CGe<sub>3</sub>Si<sub>4</sub> [#111], at a (001) biaxial strain of -3% by PBE → electronic density of states near the Fermi level (within about 0.4 eV) 0.120 states/eV per atom
CSi<sub>3</sub> [#115], P substituting for Si (next to 2 C), P doping level: 4.17% by GFN1-xTB (tight binding) → electronic density of states near the Fermi level (within about 0.4 eV) 0.163 states/eV per atom
C<sub>3</sub>GeSi<sub>2</sub>Sn<sub>2</sub> [#8] by PBE → electronic density of states near the Fermi level (within about 0.4 eV) 0.222 states/eV per atom, highest zone-center phonon frequency of the computed cell 940.0 cm-1
rock-salt hafnium carbide [#225], neutral B at an interstitial site, 32 atoms per supercell by PBE → electronic density of states near the Fermi level (within about 0.4 eV) 0.186 states/eV per atom
CoNiSi<sub>4</sub> [#166], Al substituting for Si (10-fold site), substitution level 1/16 by PBEsol → electronic density of states near the Fermi level (within about 0.4 eV) 0.225 states/eV per atom
CoHfNiSi<sub>2</sub> [#119] by optB86b-vdW → electronic density of states near the Fermi level (within about 0.4 eV) 0.629 states/eV per atom, spin polarisation of the electronic states near the Fermi level 0.76 %, maximum spin magnetic moment on a single atom 0.379 μB
orthorhombic zirconium ruthenium phosphide by LDA → electronic density of states near the Fermi level (within about 0.4 eV) 0.554 states/eV per atom
ordered TiSi<sub>0.75</sub>Ge<sub>0.25</sub> [#47] by PBE → electronic density of states near the Fermi level (within about 0.4 eV) 0.620 states/eV per atom
MoTa [#65] by PBE → electronic density of states near the Fermi level (within about 0.4 eV) 0.734 states/eV per atom
ordered MoTe<sub>1.5</sub>Se<sub>0.5</sub>, atomically thin sheet by revPBE → electronic density of states near the Fermi level (within about 0.4 eV) 0.274 states/eV per atom
MoP [P63/mmc], C substituting for P, 6.25% C by PBEsol → electronic density of states near the Fermi level (within about 0.4 eV) 0.424 states/eV per atom
CNNbTa [#6] by MS2 → electronic density of states near the Fermi level (within about 0.4 eV) 0.514 states/eV per atom
tetragonal FeZr<sub>2</sub>, Cu substituting for Fe, substitution level 1/8 by PBEsol → electronic density of states near the Fermi level (within about 0.4 eV) 1.095 states/eV per atom
Nb2AsP [Imm2] by PW91 → electronic density of states near the Fermi level (within about 0.4 eV) 0.288 states/eV per atom
Pt4Bi7Sb [R3], neutral Pt-on-Bi antisite (site 3 of 3), 24-atom cell by PBEsol → electronic density of states near the Fermi level (within about 0.4 eV) 0.428 states/eV per atom
GeNiPtSi [#31] by PBEsol → electronic density of states near the Fermi level (within about 0.4 eV) 0.294 states/eV per atom
CGeSi<sub>4</sub> [#6] by GFN1-xTB (tight binding) → electronic density of states near the Fermi level (within about 0.4 eV) 0.335 states/eV per atom
CoRu<sub>3</sub>Si<sub>8</sub> [#221] by PBE → electronic density of states near the Fermi level (within about 0.4 eV) 0.508 states/eV per atom
IrSi<sub>2</sub> [#225], neutral Ir self-interstitial, 48 atoms per supercell by r2SCAN → electronic density of states near the Fermi level (within about 0.4 eV) 0.291 states/eV per atom
C<sub>2</sub>SiTa [#156], neutral vacant C site (site 6 of 6), 36 atoms per supercell by PBEsol → electronic density of states near the Fermi level (within about 0.4 eV) 0.307 states/eV per atom
AlZr<sub>2</sub> [#140], neutral vacant Al site, 24 atoms per supercell by PBE → electronic density of states near the Fermi level (within about 0.4 eV) 1.095 states/eV per atom
NbWS2Se2 [Cm], Sb substituting for S (next to 2 Nb and 1 W), 1 in 12 by PBE+D3(BJ) (remark: doubtful: the average over energy may be far from the value at the Fermi level itself, and can even change the other way) → electronic density of states near the Fermi level (within about 0.4 eV) 0.433 states/eV per atom
NbSi<sub>8</sub>TaTi<sub>6</sub> [#65] by revTPSS → electronic density of states near the Fermi level (within about 0.4 eV) 0.573 states/eV per atom
AgAuMg<sub>6</sub> [#123], neutral vacant Au site, 32 atoms per supercell by PBEsol → electronic density of states near the Fermi level (within about 0.4 eV) 0.335 states/eV per atom
hcp copper [#194], neutral H at an interstitial site, 36 atoms per supercell by LAK → electronic density of states near the Fermi level (within about 0.4 eV) 0.286 states/eV per atom
rock-salt zirconium nitride [#225], C substituting for N, C doping level: 25% by LDA → electronic density of states near the Fermi level (within about 0.4 eV) 0.283 states/eV per atom
YBCO (YBa2Cu3O7), Cl substituting for O (site 3 of 4), 14.3% Cl by r2SCAN (remark: doubtful) → electronic density of states near the Fermi level (within about 0.4 eV) 0.332 states/eV per atom
CN<sub>2</sub>SnTi<sub>2</sub> [#156], neutral Sn-on-Ti antisite (next to 6 N), 24 atoms per supercell by PW91 → electronic density of states near the Fermi level (within about 0.4 eV) 0.285 states/eV per atom
HfSnSe2Te2 [Pm] by r²SCAN+D3(BJ) → electronic density of states near the Fermi level (within about 0.4 eV) 0.256 states/eV per atom
MoS<sub>3</sub>TeZr [#156], neutral vacant S site (site 1 of 6), 36 atoms per supercell by PBE+D3(BJ) (remark: doubtful: the average over energy may be far from the value at the Fermi level itself, and can even change the other way) → electronic density of states near the Fermi level (within about 0.4 eV) 0.252 states/eV per atom
GeSbScTe<sub>4</sub> [#160], Hg substituting for Sb, substitution level 1/4 by r²SCAN+rVV10 → electronic density of states near the Fermi level (within about 0.4 eV) 0.132 states/eV per atom
rock-salt hafnium nitride [#225] by AM05 → electronic density of states near the Fermi level (within about 0.4 eV) 0.276 states/eV per atom